Calculated properties

Pb$_{2}$ZnBr$_{6}$ (I4/mmm, no. 139) was studied in rVV10, where its electron effective mass equals 0.30 electron masses.

An atomically thin sheet of SnCdSe$_{2}$ (+3% uniaxial strain along a shortest lattice vector, other dimensions held) was studied in r2SCAN+D3(BJ), where its electron effective mass equals 0.33 electron masses.